When LaAg7K24F48 in P-1, No. 2 is calculated with DFT-r2SCAN (remark: the magnetic order is undecided), the largest atomic moment is 0.95 μB, the magnetisation is 0.05 T and the lead of parallel spins over the best other order is -1 meV per magnetic atom.
When Cd2CaAs2(20-21) surface in P-3m1, No. 164 is calculated with DFT-r2SCAN, the surface energy is 0.61 J/m2.
We ran r2SCAN+rVV10 on SrTeS3 in Pna2_1, No. 33 and found that its volume is 26.7 Å³/atom.
When GaTaRh2 in I4/mmm, No. 139 is calculated with DFT-r2SCAN, the elongation of the equilibrium shape is 1, the flatness of the equilibrium shape is 1.03, the mean surface energy of the equilibrium shape is 2.05 J/m², the formation energy of a 5 nm particle is -0.468 eV per atom and the sphericity of the equilibrium shape is 0.91.